Calculated properties

When the neutral tin vacancy in Rb$_4$Zn$_2$PbSn (Amm2, No. 38) (32-atom simulation cell) is calculated with SOGGA (remark: doubtful: the moment doesn't fit the electron count, so bands are partly filled on this k-mesh), the net spin moment of the cell is 0.848 μB and the largest spin moment on one atom is 0.026 μB. When a sodium-for-tantalum substitution in M-type gadolinium tantalate (site fraction 1/4) is calculated with r²SCAN (remark: doubtful: the cell isn't fully relaxed), the net spin moment of the cell is 24 μB and the largest spin moment on one atom is 6.921 μB. We ran GGA-PBEsol on a nitrogen-for-oxygen substitution (site 3 of 8) in Ti$_3$SeO$_8$ (P1, No. 1) (site fraction 1/24) and found that its net spin moment of the cell is 1 μB and its largest spin moment on one atom is 0.557 μB. We ran GGA-PBEsol on a tantalum-for-molybdenum substitution (site 1 of 2) in alpha-nickel molybdate (site fraction 1/4) and found that its net spin moment of the cell is 7 μB and its largest spin moment on one atom is 1.496 μB. We ran DD-PBE0 on a neutral H interstitial in Li2HfF6 (P-31m) (27-atom cell) and found that its net spin moment of the cell is 1 μB. We ran GGA-PBEsol on a potassium-for-yttrium substitution in yttrium orthovanadate (I4$_1$/amd, No. 141) (site fraction 1/6) (remark: doubtful: the moment doesn't fit the electron count, so bands are partly filled on this k-mesh) and found that its net spin moment of the cell is 0.589 μB and its largest spin moment on one atom is 0.054 μB. When an iron-for-silicon substitution (site 5 of 5) in triclinic CaSi$_2$O$_5$ (site fraction 1/8) is calculated with r²SCAN+rVV10, the net spin moment of the cell is 4 μB and the largest spin moment on one atom is 3.129 μB. We ran AM05 on Al substituting for Se in Cs2SeF2Cl4 (I4/mmm) (1 in 4) (remark: doubtful) and found that its net spin moment of the cell is 0.000 μB and its largest spin moment on one atom is 0.000 μB. We ran HSE on C substituting for N (site 3 of 4) in In6N4PAs (P3m1) (1 in 12) (remark: doubtful) and found that its net spin moment of the cell is 0.500 μB and its largest spin moment on one atom is 0.097 μB. When a titanium-for-cadmium substitution in wurtzite cadmium selenide (P6$_3$mc, No. 186) (12.5% Ti doping) is calculated with AM05, the net spin moment of the cell is 1.903 μB and the largest spin moment on one atom is 1.427 μB. We ran HSE on neutral antisite manganese on the titanium sublattice in Ti$_2$MnTe$_6$ (P$\bar{3}$m1, No. 164) (36-atom simulation cell) and found that its net spin moment of the cell is 16.56 μB and its largest spin moment on one atom is 4.099 μB. When Ru4Ir5Co3 (P3m1) is calculated with GGA-PBEsol (remark: doubtful), the net spin moment of the cell is 11.86 μB. We ran HSE on a silicon-for-arsenic substitution in U$_2$AsN$_2$ (P$\bar{3}$m1, No. 164) (25% Si doping) and found that its net spin moment of the cell is 11 μB and its largest spin moment on one atom is 1.254 μB. We ran N12 on the neutral chlorine self-interstitial in Cs$_2$RbAlCl$_6$ (Fm$\bar{3}$m, No. 225) (30-atom simulation cell) and found that its net spin moment of the cell is 1 μB and its largest spin moment on one atom is 0.443 μB. When a chromium-for-magnesium substitution in NiAs-type magnesium telluride (P6$_3$/mmc, No. 194) (site fraction 1/24) is calculated with PBEsol+U, the net spin moment of the cell is 4.002 μB and the largest spin moment on one atom is 4.031 μB. When Ge substituting for Al (next to 8 Al and 4 W) in Ti2WAgAl8 (P4mm) (1 in 16) is calculated with MS0 (remark: doubtful: a missing or small moment may come from starting with too little spin, or none), the net spin moment of the cell is 0.002 μB and the largest spin moment on one atom is 0.001 μB. When a neutral Al-on-Cr antisite in AgCr4AlS8 (F-43m) (28-atom cell) is calculated with r²SCAN (remark: not the ground state), the net spin moment of the cell is 21 μB and the largest spin moment on one atom is 2.906 μB. We ran r²SCAN on the neutral lead vacancy (site 1 of 3) in Pb$_3$TiSn$_2$O$_9$ (P3m1, No. 156) (30-atom simulation cell) and found that its net spin moment of the cell is 1.992 μB and its largest spin moment on one atom is 0.185 μB. When a cobalt-for-silver substitution in orthorhombic AgCNS (Pnnm, No. 58) (site fraction 1/8) is calculated with GGA-PBEsol, the net spin moment of the cell is 2 μB and the largest spin moment on one atom is 1.601 μB. When an arsenic-for-tellurium substitution (site 2 of 2) in BaSrTe$_2$ (R3m, No. 160) (site fraction 1/14) is calculated with HISS, the net spin moment of the cell is 1 μB. When an indium-for-cobalt substitution in Mn$_2$CoAl (F$\bar{4}$3m, No. 216) (site fraction 1/8) is calculated with r²SCAN (remark: doubtful: the moment doesn't fit the electron count, so bands are partly filled on this k-mesh), the net spin moment of the cell is 61.33 μB and the largest spin moment on one atom is 3.842 μB. We ran r²SCAN on Co substituting for Ti in Ruddlesden–Popper Sr3Ti2O7 (I4/mmm) (1 in 4) and found that its net spin moment of the cell is 1 μB and its largest spin moment on one atom is 0.718 μB. When a carbon-for-nitrogen substitution (site 3 of 5) in YSc$_7$N$_8$ (P4/mmm, No. 123) (12.5% C doping) is calculated with LDA (remark: doubtful), the net spin moment of the cell is 0.058 μB and the largest spin moment on one atom is 0.014 μB. When a lithium-for-selenium substitution (site 1 of 2) in gallium selenide (P$\bar{6}$m2, No. 187) (site fraction 1/16) is calculated with DSH (remark: doubtful), the net spin moment of the cell is 0.500 μB and the largest spin moment on one atom is 0.047 μB.